Calculated properties

[HISS] Hf2GaSb3 (#115), at 3 gigapascals: softest optical mode frequency at q = 0 (negative if unstable) = 83.89 cm^-1
[r²SCAN] AgBi3Se6 (#2): softest optical mode frequency at q = 0 (negative if unstable) = 21.98 cm^-1
[GGA-PBEsol] B4P2BiSb (P-4m2): softest optical mode frequency at q = 0 (negative if unstable) = 87.56 cm^-1
[GGA-PBEsol] CaRhSi (#129): softest optical mode frequency at q = 0 (negative if unstable) = 163.2 cm^-1
[r²SCAN] Zr2Si2TeSe (#99), +1% (110) biaxial strain: softest optical mode frequency at q = 0 (negative if unstable) = 80.54 cm^-1
[GGA-PBEsol] W2MoC2Si (#38): softest optical mode frequency at q = 0 (negative if unstable) = 93.69 cm^-1
[rVV10] gray As (#166), under uniaxial strain of -3% in the [11-20] direction, other dimensions fixed: softest optical mode frequency at q = 0 (negative if unstable) = 181.8 cm^-1
[EAM (force field)] Ti6MoWCo4 (#139): softest optical mode frequency at q = 0 (negative if unstable) = 74.49 cm^-1
[GGA-PBEsol] Ca2PtO4 (#55): softest optical mode frequency at q = 0 (negative if unstable) = 95.37 cm^-1, one-third of the trace of the high-frequency dielectric tensor = 5.245, mean long-wavelength refractive index = 2.290
[rVV10] Zr3Ti3Te4 (#38), ε_[100] = +1%, uniaxial: softest optical mode frequency at q = 0 (negative if unstable) = 58.99 cm^-1
[rVV10] TlTeH (#2), +0.8% (100) biaxial strain (remark: doubtful: the result may have an error that comes from the set-up or the analysis): softest optical mode frequency at q = 0 (negative if unstable) = -124.0 cm^-1
[GGA-PBEsol] In3Al2N3P2 (R3m), on the lattice of Ga3Al2N3P2: softest optical mode frequency at q = 0 (negative if unstable) = -38.63 cm^-1
[r²SCAN] ZnTeO4 (P2/c), +2.4% biaxial strain in the (010) plane: softest optical mode frequency at q = 0 (negative if unstable) = 111.6 cm^-1
[GGA-PBEsol] Sn2Ge3C (#156), (10-10)-plane biaxial strain: +2.4%, cell clamped out of plane: softest optical mode frequency at q = 0 (negative if unstable) = 45.43 cm^-1
[PET-OMat-S (machine-learned potential)] TaW3Mo4 (Pmmm), +1.5% biaxial strain in the (100) plane: softest optical mode frequency at q = 0 (negative if unstable) = 95.45 cm^-1
[PET-OMat-S (machine-learned potential)] ZnY2GeO6 (#148): softest optical mode frequency at q = 0 (negative if unstable) = 121.8 cm^-1